Computed values

When Heusler AlMnRh<sub>2</sub> is calculated with r²SCAN, the elastic stiffness C11 is 284 GPa, the elastic stiffness C12 is 154 GPa and the elastic stiffness C44 is 120 GPa.

We ran r²SCAN on Zr2Pd2GaSb (I-42d) and found that its elastic stiffness C11 is 192 GPa, its elastic stiffness C12 is 101 GPa, its elastic stiffness C13 is 99.9 GPa, its elastic stiffness C33 is 189 GPa, its elastic stiffness C44 is 68.5 GPa and its elastic stiffness C66 is 68.5 GPa.

We ran r²SCAN on Au2InSn (Pmmn) and found that its elastic stiffness C11 is 108 GPa, its elastic stiffness C12 is 67.8 GPa, its elastic stiffness C13 is 81.7 GPa, its elastic stiffness C22 is 150 GPa, its elastic stiffness C23 is 65.6 GPa and its elastic stiffness C33 is 105 GPa.

We ran r²SCAN on rhombohedral ordered Mg<sub>0.5</sub>Cd<sub>0.5</sub>S (#160) and found that its elastic stiffness C11 is 91.5 GPa, its elastic stiffness C12 is 46.9 GPa, its elastic stiffness C13 is 40.9 GPa, its elastic stiffness C33 is 97.8 GPa, its elastic stiffness C44 is 16.3 GPa and its elastic stiffness C14 is -8.5 GPa.

When trigonal CGa<sub>2</sub>Hf<sub>4</sub>N (#164) is calculated with r²SCAN, the elastic stiffness C11 is 298 GPa, the elastic stiffness C12 is 70.0 GPa, the elastic stiffness C13 is 107 GPa, the elastic stiffness C33 is 265 GPa, the elastic stiffness C44 is 118 GPa and the elastic stiffness C14 is 1.1 GPa.

When NbSe2Cl2 (P-1) is calculated with r2SCAN+rVV10, the elastic stiffness C24 is 0.2 GPa, the elastic stiffness C25 is 2.6 GPa, the elastic stiffness C26 is 0.2 GPa, the elastic stiffness C34 is -2.2 GPa, the elastic stiffness C35 is -1.2 GPa and the elastic stiffness C36 is 0.6 GPa.

We ran r²SCAN on triclinic K<sub>2</sub>O<sub>2</sub>Pb (#2) and found that its elastic stiffness C44 is 12.1 GPa, its elastic stiffness C55 is 15.8 GPa, its elastic stiffness C66 is 13.5 GPa, its elastic stiffness C14 is -1.5 GPa, its elastic stiffness C15 is 1.5 GPa and its elastic stiffness C16 is -2.2 GPa.

When monoclinic S<sub>2</sub>Se<sub>2</sub>V<sub>3</sub> (#12) is calculated with r²SCAN, the elastic stiffness C46 is 10.2 GPa.

When tetragonal Mn<sub>3</sub>O<sub>2</sub>Sb<sub>2</sub>Sr<sub>2</sub> (#139) is calculated with r²SCAN, the elastic stiffness C11 is 122 GPa, the elastic stiffness C12 is 51.9 GPa, the elastic stiffness C13 is 30.8 GPa, the elastic stiffness C33 is 84.7 GPa, the elastic stiffness C44 is 40.5 GPa and the elastic stiffness C66 is 54.3 GPa.

When triclinic C<sub>17</sub>H<sub>11</sub>LaO<sub>11</sub> (#2) is calculated with r2SCAN+rVV10, the elastic stiffness C45 is -1.1 GPa, the elastic stiffness C46 is 0.2 GPa and the elastic stiffness C56 is -15.6 GPa.

When Ag3MnO4 (C2/c) is calculated with r2SCAN+U, the elastic stiffness C11 is 68.8 GPa, the elastic stiffness C12 is 65.1 GPa, the elastic stiffness C13 is 68.6 GPa, the elastic stiffness C22 is 99.3 GPa, the elastic stiffness C23 is 82.0 GPa and the elastic stiffness C33 is 128 GPa.

When triclinic CrMn<sub>8</sub>Sc<sub>3</sub> (#1) is calculated with r²SCAN, the elastic stiffness C45 is -2.3 GPa, the elastic stiffness C46 is -1.0 GPa and the elastic stiffness C56 is 6.4 GPa.

We ran r²SCAN on trigonal Au<sub>4</sub>Ga<sub>3</sub>Sb<sub>3</sub> (#156) and found that its elastic stiffness C11 is 106 GPa, its elastic stiffness C12 is 74.1 GPa, its elastic stiffness C13 is 73.3 GPa, its elastic stiffness C33 is 114 GPa, its elastic stiffness C44 is 6.7 GPa and its elastic stiffness C14 is -2.9 GPa.

When monoclinic BiSb<sub>7</sub> (#6) is calculated with r2SCAN+rVV10, the elastic stiffness C46 is 6.0 GPa.

When triclinic BO<sub>3</sub>S<sub>3</sub>Sm<sub>3</sub> (#2) is calculated with r²SCAN, the elastic stiffness C11 is 161 GPa, the elastic stiffness C12 is 62.0 GPa, the elastic stiffness C13 is 73.0 GPa, the elastic stiffness C22 is 168 GPa, the elastic stiffness C23 is 70.2 GPa and the elastic stiffness C33 is 161 GPa.

We ran r²SCAN on V6RhPt (Pm-3) and found that its elastic stiffness C11 is 431 GPa, its elastic stiffness C12 is 137 GPa and its elastic stiffness C44 is 91.9 GPa.